Calculated properties

Within r²SCAN, a Zn atom (bonded to 4 O at 1.82 to 2.08 Å) in amorphous 1:1:2 indium-gallium-zinc oxide (sample 8, generated by quenching, no defect introduced) (remark: such values missed their lab check; a learned potential made the glass) is found to have a C_Q(⁶⁷Zn) of -24.7 MHz and an EFG tensor asymmetry of 0.56. Intact adsorbed CH2 on pristine α-Al2O3(0001) (at a coverage of 0.73/nm²) was studied in r2SCAN on r2SCAN+rVV10 geometries, where its change in the vacuum energy level from the adsorbate-free to the adsorbate-covered surface equals 0.02 eV. The P-C pair (P_C–C_i) in 4H-silicon carbide (space group P63mc, #186) (C_h site, net magnetic moment 0 μB when the charge is +1 and 1 μB when it is 0) was studied in DD-r2SCAN (remark: may be a broken-symmetry spin state; it has rearranged away from the named sites), where its charge-state transition level (+/0) referenced to the VBM equals 2.40 eV and its charge-state transition level (+/0) under the CBM equals 1.11 eV. gaseous Sn(hmds) (name: (bis(trimethylsilyl)amido)tin) was studied in binary-encounter-Bethe (BEB) theory on G0W0 levels//ωB97X-D3(BJ) (remark: not checked against measurements), where its total electron ionization cross section at 50 eV equals 32.9 Å², its total electron ionization cross section at 70 eV equals 33.6 Å², its total electron ionization cross section at 100 eV equals 31.8 Å², its total electron ionization cross section at 200 eV equals 24.2 Å², its total electron ionization cross section at 500 eV equals 13.7 Å² and its total electron ionization cross section at 1000 eV equals 8.20 Å². RuSi (ruthenium monosilicide) (space group Pm-3m, #221) (under uniaxial tension along [221], all other stress components relaxed) was studied in RPBE (remark: past the first instability in r2SCAN), where its true axial stress σt under 22.5% tensile strain equals 19.4 GPa, its true axial stress σt under 25% tensile strain equals 19.5 GPa, its true axial stress σt under 27.5% tensile strain equals 19.5 GPa, its true axial stress σt under 30% tensile strain equals 19.5 GPa, its true axial stress σt under 32.5% tensile strain equals 19.4 GPa and its true axial stress σt under 35% tensile strain equals 19.2 GPa. Vacancy-mediated Mo diffusion in Ti3SiC2 (titanium silicocarbide) (space group P63/mmc, #194) (substitutional on the Si site, paired with V_Si) was studied in r²SCAN (remark: this method missed its lab check), where its activation energy of diffusion at a fixed vacancy concentration equals 1.11 eV. The reaction O-H* + O-AlMe(OiPr)* → (O)2Al(OiPr)* + CH4 (later ligand exchange; following O-H* + AlMe2(OiPr) → O-AlMe(OiPr)* + CH4; the grafted Al is bonded to two O and one OH of the surface) on hydroxylated monoclinic HfO2(001), with 7.6 bridging OH per nm² (1.06 nm² cell) was studied in HSE06-D3(BJ)//r2SCAN+rVV10 (remark: r2SCAN+rVV10 missed its lab check on barriers), where its energy barrier equals 1.00 eV and its reverse energy barrier from the product state before desorption equals 1.16 eV. Interstitial Ge in BN (space group F-43m) (in the lowest form on its migration path) was studied in GGA-PBEsol (remark: a rival form or path lies close; not checked against measurements), where its minimum principal component of the elastic dipole tensor, charge state +2, Fermi level at the valence band maximum (positive for expansion) equals 39.4 eV, its elastic dipole P_mid (intermediate eigenvalue, positive for outward expansion of the crystal), charge +2, EF = VBM equals 43.0 eV and its maximum principal elastic dipole, charge +2, EF − E_VBM = 0 (positive for expansion) equals 68.8 eV. An O atom (neighbours Ga at 1.80 Å (which has 4 O), Ga at 1.85 Å (4 O), In at 2.24 Å (6 O); 1.92 Å from the defect) at an O vacancy (charge +2; the missing O was bonded to 3 Ga; nearest metals Ga at 2.2 Å, Ga at 2.5 Å, Ga at 2.6 Å, Ga at 2.8 Å and Ga at 3.1 Å) in amorphous InGaO_x (In/Ga = 2/1) was studied in HSE06 ΔSCF on r2SCAN geometries (remark: not checked against measurements; a learned potential made the glass; the structure isn't a minimum in HSE06; without the cell's charged background, about 0.2 eV higher per unit of positive charge), where its O 1s chemical shift in binding energy, referenced to the average of all O sites in the defect-free film equals 0.59 eV. Within TASK on r2SCAN geometries, Zn-doped AlP (F-43m, 3.8×10²⁰ cm⁻³, 1.56% of Al sites substituted) (non-SOC calculation, ordered array of neutral impurities, host at its undoped r2SCAN lattice constants) (remark: not checked against measurements) is found to have a doping-induced shift of the lowest sublevel of the split valence band edge of -0.232 eV, a spectral weight in the lowest-energy level arising from valence band edge splitting of 18 %, a doping-induced shift of the second-lowest VBM-derived level of 0.104 eV and a spectral weight w of the second-lowest-lying state split from the VB edge of 81 %. Within HSE06 on r2SCAN geometries, an In atom (bonded to 6 O; 2.78 Å from the defect) at interstitial H (charge -1; as a hydroxyl; nearest metals Zn at 2.5 Å, Zn at 2.7 Å, In at 2.8 Å, In at 2.8 Å and In at 2.9 Å) in amorphous In-Zn oxide (In:Zn = 5:1) (remark: such values missed their lab check, which had only other elements; a learned potential made the glass; it may ionize in a larger cell; metals trap two of the electrons, and in HSE06 such forms are almost never as stable as charge +1; the sign means little, as η is near 1) is found to have a ¹¹⁵In quadrupole coupling C_Q (eQV_zz/h) of -204 MHz. Within harmonic transition-state theory on r2SCAN+rVV10//rev-vdW-DF2, the surface reaction SiFI2(a) → SiI2(a) + F(a) on the Si termination of HfSi(210) (unit cell axes b < c < a) (remark: the same calculation in rev-vdW-DF2 missed its lab check on barriers) is found to have a log10 of the rate constant of the forward reaction in s⁻¹ at 200 °C of 4.6, a log10 of the rate constant of the forward reaction in s⁻¹ at 300 °C of 6.0, a log10 of the rate constant of the forward reaction in s⁻¹ at 400 °C of 7.0 and a log10 of the site-normalized backward rate constant in s⁻¹ at unit coverages, 300 °C of 4.3. Within LDA, cation–anion codoped Pca2₁ HfO2 (Y on 3.12% of cation sites, F on 1.56% of anion sites) (stress-free, Hf31YO63F SQS supercell, one configuration) is found to have an average clamped static dielectric constant of 20.9, a static dielectric constant along the long a axis at fixed strain of 18.8, a static relative permittivity εr along the b axis at constant strain of 23.0 and a clamped static relative permittivity along the polar axis c of 20.9. the aqueous reaction of HF2⁻ and NH4⁺ with Si(NH2)3-N(SiH3)2 (a model cluster for Si3N4) that breaks the Si–N bond (associative mechanism, 3 additional explicit waters, preformed etchant complex at 1 mol/L) was studied in ωB97M-V/C-PCM//B3LYP-D4 (remark: this method missed its lab check), where its relative Gibbs energy of intermediate 1 (adduct, 25 °C, separated reactants = 0) equals -10.3 kJ mol⁻¹, its Gibbs energy ΔG of transition state 2 (transfer of hydrogen) relative to the infinitely separated reactants at 25 °C equals -3.0 kJ mol⁻¹, its relative free energy at 25 °C of the adduct formed as the second intermediate, with the sum of the isolated reactants set to zero equals 1.6 kJ mol⁻¹ and its ΔG(TS3, Si–F formation) vs. separated reactants at 25 °C equals 1.9 kJ mol⁻¹. Within GGA-PBEsol, the band of the antisymmetric C-H stretch of CH3 bonded to N (mixed with the symmetric C-H stretch of CH3 bonded to C; antisymmetric C-H stretch of CH2 bonded to C and N; the lower in wavenumber of 2 such; one mode per cell) at the reacting site after the step (O)2Hf(NEtMe)2* + H2O → (O)2Hf(NEtMe)(OH)* + HNEtMe (earlier: Hf(NEtMe)4 binds at O-H and loses NEtMe as HNEtMe, then the grafted group loses NEtMe as HNEtMe to another O-H) on a-SiO2 surface at a coverage of 4.1 OH/nm² (1.5 nm² surface cell) (remark: one small patch, and a learned potential made the glass; the product may have lower forms) is found to have an average bond length for the stretching mode of 1.109 Å. Within RPBE, an adsorbed rhenium cluster of 3 atoms on clean TaC(100) (unreacted with the surface) (remark: the same calculation in r2SCAN+rVV10 missed its lab check) is found to have an energy difference between heaped or upright and flat-lying structures (former minus latter) of 2.34 eV.